La$_{12}$Co$_{7}$Al (space group No. 148) was studied in r2SCAN, where its elastic constant (C11) equals 46.1 GPa, its elastic constant (C12) equals 18.8 GPa, its elastic constant (C13) equals 15.4 GPa, its elastic constant (C33) equals 58.1 GPa, its elastic constant (C44) equals 10.5 GPa and its elastic constant (C14) equals -4.7 GPa.
Within r2SCAN+U, BaCr$_{4}$Sb$_{2}$O$_{12}$ (space group No. 87) (remark: elastically unstable) is found to have an elastic constant (C16) of -32.8 GPa.
SrZn$_{5}$Ga$_{7}$ (space group No. 44) was studied in r2SCAN, where its energy of formation equals -0.08 eV/atom.
Within r2SCAN, the 193Ir Mössbauer parameters of Hf$_{2}$Ta$_{3}$Ir (space group No. 194) is found to have an isomer shift against Ir metal (Ir) of 1.85 mm/s.
Na2GeO2(OH)2·5H2O (space group P21) was studied in r2SCAN+rVV10, where its mean Bader basin volume (Na) equals 8.5 Å³, its mean Bader basin volume (Ge) equals 8.1 Å³, its mean Bader basin volume (O) equals 17.8 Å³ and its mean Bader basin volume (H) equals 1.7 Å³.
Within r2SCAN+rVV10, C$_{8}$H$_{4}$CaO$_{4}$ (space group No. 14) is found to have an electrons per atom (filled shells, H 1s) of 0.7, a band centre from the valence band top (filled shells, H 1s) of -5.20 eV, an electrons per atom (filled shells, C 2p) of 2.6, a band centre from the valence band top (filled shells, C 2p) of -4.43 eV, an electrons per atom (filled shells, O 2p) of 4.8 and a band centre from the valence band top (filled shells, O 2p) of -3.00 eV.
CsRbSnSe$_{3}$ (space group No. 12) was studied in r2SCAN+rVV10, where its electrons per atom (filled shells, Sn 5p) equals 2.1, its electrons per atom (filled shells, Se 4p) equals 4.8 and its band centre from the valence band top (filled shells, Se 4p) equals -1.16 eV.
Within r2SCAN, TiTaCAs (space group No. 186) is found to have a states at the Fermi level of 0.20 per eV per atom.
Within r2SCAN, Ir$_{4}$Ga$_{8}$B (space group No. 142) is found to have an interband ε2 (0.5 eV) of 22, an interband ε2 (0.75 eV) of 17, an interband ε2 (1 eV) of 11, an interband ε2 (1.25 eV) of 8.4, an interband ε2 (1.5 eV) of 6.8 and an interband ε2 (2 eV) of 17.
Within r2SCAN, Cs$_{2}$RbPaO$_{4}$ (space group No. 10) is found to have an electron density of states mass of 0.67 m_e, an effective density of conduction states at 300 K of 1.4e+19 per cm³, a distance to the next conduction band of 0.62 eV, a hole mass of 2.2 m_e, a hole density of states mass of 2.8 m_e and an effective density of valence states at 300 K of 1.2e+20 per cm³.
Within r2SCAN+rVV10, MgGa$_{2}$Te$_{4}$ (space group No. 82) is found to have a mean electron mass of 0.45 m_e.
Within r2SCAN, MoO$_{2}$(TeO$_{3}$) (space group No. 9) is found to have a field gradient Vzz (Mo) of -13.4 ×10²¹ V/m², a field gradient's asymmetry (Mo) of 0.42, a quadrupole coupling size (Mo) of 7.11 MHz, a highest NQR line (Mo) of 2.07 MHz, a field gradient Vzz (Te) of -45.0 ×10²¹ V/m² and a field gradient's asymmetry (Te) of 0.32.
RbSb$_{2}$Se$_{4}$ (space group No. 2) was studied in r2SCAN + spin-orbit coupling, where its valence spin splitting equals 0.00 meV, its valence spin splitting coefficient α equals 0.00 eV Å, its conduction spin splitting equals 0.00 meV and its conduction spin splitting coefficient α equals 0.00 eV Å.
Cs$_{2}$RbV$_{3}$F$_{12}$ (space group No. 2) was studied in r2SCAN+U, where its elastic constant (C45) equals 3.9 GPa, its elastic constant (C46) equals -0.1 GPa and its elastic constant (C56) equals 1.7 GPa.
Within r2SCAN, Ba$_{5}$PtN (space group No. 15) is found to have a net moment of 0.03 μB/atom.
Within r2SCAN, hexagonal PuH3 (space group P63/mmc) is found to have a mean Bader charge (Pu) of 1.77 e and a mean Bader charge (H) of -0.59 e.